DFT results

With r²SCAN, we obtain for cubic IrSrNaH6 (space group F-43m, no. 216) an electron density of states mass of 1.1 m_e, an effective density of conduction states at 300 K of 2.9e+19 per cm³, a distance to the next conduction band of 2.85 eV, a hole mass of 25 m_e and a distance to the next valence band of 0.00 eV.
Calculations on triclinic C16H32CuN14O6 (space group P-1, no. 2) with r2SCAN+rVV10 yield an electron density of states mass of 13 m_e, an effective density of conduction states at 300 K of 1.2e+21 per cm³, a distance to the next conduction band of its spin of 0.69 eV, a distance to the conduction bottom of the other spin of 0.71 eV, a hole density of states mass of 14 m_e and an effective density of valence states at 300 K of 1.3e+21 per cm³.
With r2SCAN+U, we obtain for BiFeF6 (space group R-3) an electron density of states mass of 30 m_e, an effective density of conduction states at 300 K of 4.2e+21 per cm³, a distance to the next conduction band of its spin of 0.00 eV, a hole mass of 1.4 m_e, a hole density of states mass of 1.5 m_e and an effective density of valence states at 300 K of 4.6e+19 per cm³.
With r2SCAN+rVV10, we obtain for RbKLi2Se2 (space group P4mm) an electron density of states mass of 0.30 m_e, an effective density of conduction states at 300 K of 4.1e+18 per cm³, a distance to the next conduction band of 0.84 eV, a hole mass of 1.4 m_e, a hole density of states mass of 3.1 m_e and an effective density of valence states at 300 K of 1.4e+20 per cm³.
With r²SCAN, we obtain for SrAg2F8 (space group I422) an electron density of states mass of 7.8 m_e, an effective density of conduction states at 300 K of 5.5e+20 per cm³, a distance to the next conduction band of 0.07 eV, a hole mass of 3.9 m_e, a hole density of states mass of 4.0 m_e and an effective density of valence states at 300 K of 2e+20 per cm³.
With r²SCAN, we obtain for trigonal VTlTeO6 (space group P312, no. 149) an electron density of states mass of 2.3 m_e, an effective density of conduction states at 300 K of 8.8e+19 per cm³, a distance to the next conduction band of 0.90 eV, a hole mass of 0.74 m_e, a hole density of states mass of 0.85 m_e and an effective density of valence states at 300 K of 2e+19 per cm³.
Calculations on rhombohedral SrMnS2O8 (space group R-3, no. 148) with r2SCAN+U yield an electron density of states mass of 0.45 m_e, an effective density of conduction states at 300 K of 7.7e+18 per cm³, a distance to the next conduction band of its spin of 2.15 eV, a distance to the conduction bottom of the other spin of 0.16 eV, a hole mass of 4.3 m_e and a hole density of states mass of 6.1 m_e.
With r²SCAN, we obtain for hexagonal Ba3CoC3N3 (space group P6_3/m, no. 176) an electron density of states mass of 1.0 m_e, an effective density of conduction states at 300 K of 2.6e+19 per cm³, a distance to the next conduction band of 0.48 eV, a hole mass of 1.7 m_e, a hole density of states mass of 5.1 m_e and an effective density of valence states at 300 K of 2.9e+20 per cm³.
With r²SCAN, we obtain for monoclinic CaAu2S4O16 (space group C2/m, no. 12) an electron density of states mass of 16 m_e, an effective density of conduction states at 300 K of 1.6e+21 per cm³, a distance to the next conduction band of 0.07 eV, a hole mass of 12 m_e, a hole density of states mass of 13 m_e and an effective density of valence states at 300 K of 1.2e+21 per cm³.
Calculations on orthorhombic strontium orthogermanate (space group Fddd, no. 70) with r²SCAN yield an electron density of states mass of 0.41 m_e, an effective density of conduction states at 300 K of 6.6e+18 per cm³, a distance to the next conduction band of 1.48 eV, a hole mass of 3.0 m_e, a hole density of states mass of 6.1 m_e and an effective density of valence states at 300 K of 3.8e+20 per cm³.
With r²SCAN, we obtain for NaPbBrF2 (space group P4mm) an electron density of states mass of 0.55 m_e, an effective density of conduction states at 300 K of 1e+19 per cm³, a distance to the next conduction band of 3.29 eV, a hole mass of 2.0 m_e, a hole density of states mass of 12 m_e and an effective density of valence states at 300 K of 1.1e+21 per cm³.
With r²SCAN, we obtain for CaAl2Si6O16·5H2O (space group P21) an electron density of states mass of 0.52 m_e, an effective density of conduction states at 300 K of 9.5e+18 per cm³, a distance to the next conduction band of 0.37 eV, a hole mass of 17 m_e, a hole density of states mass of 10 m_e and an effective density of valence states at 300 K of 8.1e+20 per cm³.
Calculations on monoclinic C4H4Cl4O3 (space group P2_1/c, no. 14) with r2SCAN+rVV10 yield an electron density of states mass of 24 m_e, an effective density of conduction states at 300 K of 3e+21 per cm³, a distance to the next conduction band of 0.00 eV, a hole mass of 21 m_e, a hole density of states mass of 19 m_e and an effective density of valence states at 300 K of 2e+21 per cm³.
With r2SCAN+rVV10, we obtain for monoclinic UCeTl2S4 (space group P2/m, no. 10) an electron density of states mass of 3.5 m_e, an effective density of conduction states at 300 K of 1.6e+20 per cm³, a distance to the next conduction band of its spin of 0.01 eV, a hole mass of 7.7 m_e, a hole density of states mass of 10 m_e and an effective density of valence states at 300 K of 8e+20 per cm³.
Calculations on monoclinic PuSc2Rb3Se6 (space group C2/m, no. 12) with r2SCAN+rVV10 yield an electron density of states mass of 6.8 m_e, an effective density of conduction states at 300 K of 4.5e+20 per cm³, a distance to the next conduction band of its spin of 0.05 eV, a distance to the conduction bottom of the other spin of 0.34 eV, a hole mass of 14 m_e and a hole density of states mass of 5.3 m_e.
Calculations on Zn2AsCl (space group I-42d) with r²SCAN yield an electron density of states mass of 0.17 m_e, an effective density of conduction states at 300 K of 1.8e+18 per cm³, a distance to the next conduction band of 1.54 eV, a hole mass of 1.9 m_e, a hole density of states mass of 5.4 m_e and an effective density of valence states at 300 K of 3.2e+20 per cm³.
Calculations on triclinic C38H30N2O2 (space group P-1, no. 2) with r2SCAN+rVV10 yield an electron density of states mass of 8.0 m_e, an effective density of conduction states at 300 K of 5.7e+20 per cm³, a distance to the next conduction band of 1.93 eV, a hole mass of 9.0 m_e, a hole density of states mass of 8.0 m_e and an effective density of valence states at 300 K of 5.6e+20 per cm³.
With r²SCAN, we obtain for monoclinic TaAsO4 (space group Pc, no. 7) an electron density of states mass of 2.7 m_e, an effective density of conduction states at 300 K of 1.1e+20 per cm³, a distance to the next conduction band of 0.16 eV, a hole mass of 1.5 m_e, a hole density of states mass of 2.3 m_e and an effective density of valence states at 300 K of 8.7e+19 per cm³.
Calculations on KScCl2F2 (space group P4/mmm) with r²SCAN yield an electron density of states mass of 5.0 m_e, an effective density of conduction states at 300 K of 2.8e+20 per cm³, a distance to the next conduction band of 0.00 eV, a hole mass of 2.0 m_e, a hole density of states mass of 4.4 m_e and an effective density of valence states at 300 K of 2.3e+20 per cm³.
Calculations on tetragonal In2TeSe4 (space group I4/m, no. 87) with r2SCAN+rVV10 yield an electron density of states mass of 0.59 m_e, an effective density of conduction states at 300 K of 1.2e+19 per cm³, a distance to the next conduction band of 0.99 eV, a hole mass of 1.6 m_e, a hole density of states mass of 8.9 m_e and an effective density of valence states at 300 K of 6.7e+20 per cm³.
Calculations on monoclinic Np2PaNa3N6 (space group C2/m, no. 12) with r²SCAN yield an electron density of states mass of 8.7 m_e, an effective density of conduction states at 300 K of 6.5e+20 per cm³, a distance to the next conduction band of its spin of 0.00 eV, a distance to the conduction bottom of the other spin of 0.49 eV, a hole mass of 5.7 m_e and a hole density of states mass of 5.0 m_e.
With r2SCAN+U, we obtain for double perovskite CoSr2TeO6 an electron density of states mass of 0.43 m_e, an effective density of conduction states at 300 K of 7.1e+18 per cm³, a distance to the next conduction band of its spin of 0.71 eV, a hole mass of 2.9 m_e, a hole density of states mass of 2.7 m_e and an effective density of valence states at 300 K of 1.1e+20 per cm³.
Calculations on RbFeMo2O8 (space group P-3) with r2SCAN+U yield an electron density of states mass of 7.3 m_e, an effective density of conduction states at 300 K of 4.9e+20 per cm³, a distance to the next conduction band of its spin of 0.07 eV, a hole mass of 7.4 m_e, a hole density of states mass of 12 m_e and an effective density of valence states at 300 K of 1e+21 per cm³.
With r²SCAN, we obtain for monoclinic RbBaN3H6 (space group C2/c, no. 15) an electron density of states mass of 0.47 m_e, an effective density of conduction states at 300 K of 8e+18 per cm³, a distance to the next conduction band of 1.79 eV, a hole mass of 5.1 m_e, a hole density of states mass of 6.3 m_e and an effective density of valence states at 300 K of 3.9e+20 per cm³.
With r2SCAN+rVV10, we obtain for C16H19BrN2O (space group P-1) an electron density of states mass of 9.3 m_e, an effective density of conduction states at 300 K of 7.1e+20 per cm³, a distance to the next conduction band of 0.14 eV, a hole mass of 19 m_e, a hole density of states mass of 9.4 m_e and an effective density of valence states at 300 K of 7.3e+20 per cm³.
With r²SCAN, we obtain for cubic cesium manganese ferrocyanide (space group Fm-3m, no. 225) an electron density of states mass of 8.2 m_e, an effective density of conduction states at 300 K of 5.9e+20 per cm³, a distance to the next conduction band of its spin of 0.00 eV, a distance to the conduction bottom of the other spin of 0.87 eV, a hole mass of 8.1 m_e and a hole density of states mass of 15 m_e.
With r2SCAN+rVV10, we obtain for monoclinic C16H17ClO6 (space group C2, no. 5) an electron density of states mass of 8.6 m_e, an effective density of conduction states at 300 K of 6.3e+20 per cm³, a distance to the next conduction band of 0.00 eV, a hole mass of 42 m_e, a hole density of states mass of 13 m_e and an effective density of valence states at 300 K of 1.2e+21 per cm³.
Calculations on monoclinic C10H8Cl2N8Zn (space group Cc, no. 9) with r2SCAN+rVV10 yield an electron density of states mass of 8.8 m_e, an effective density of conduction states at 300 K of 6.6e+20 per cm³, a distance to the next conduction band of 0.00 eV, a hole mass of 11 m_e, a hole density of states mass of 8.0 m_e and an effective density of valence states at 300 K of 5.6e+20 per cm³.
With r2SCAN+rVV10, we obtain for rhombohedral Y2GeBr2 (space group R-3m, no. 166) an electron density of states mass of 2.6 m_e, an effective density of conduction states at 300 K of 1.1e+20 per cm³, a distance to the next conduction band of 2.21 eV, a hole mass of 1.1 m_e, a hole density of states mass of 2.4 m_e and an effective density of valence states at 300 K of 9.5e+19 per cm³.
Calculations on triclinic V2MgBa2Si4O14 (space group P1, no. 1) with r2SCAN+U yield an electron density of states mass of 14 m_e, an effective density of conduction states at 300 K of 1.4e+21 per cm³, a distance to the next conduction band of its spin of 0.36 eV, a distance to the conduction bottom of the other spin of 1.11 eV, a hole density of states mass of 13 m_e and an effective density of valence states at 300 K of 1.2e+21 per cm³.
Calculations on K2CeYSe4 (space group P2/m) with r2SCAN+rVV10 yield an electron density of states mass of 1.3 m_e, an effective density of conduction states at 300 K of 3.9e+19 per cm³, a distance to the next conduction band of its spin of 0.00 eV, a distance to the conduction bottom of the other spin of 0.08 eV, a hole density of states mass of 16 m_e and an effective density of valence states at 300 K of 1.5e+21 per cm³.
With r2SCAN+rVV10, we obtain for triclinic C6N3S2F8 (space group P-1, no. 2) an electron density of states mass of 5.0 m_e, an effective density of conduction states at 300 K of 2.8e+20 per cm³, a distance to the next conduction band of 0.83 eV, a hole mass of 4.8 m_e, a hole density of states mass of 5.0 m_e and an effective density of valence states at 300 K of 2.8e+20 per cm³.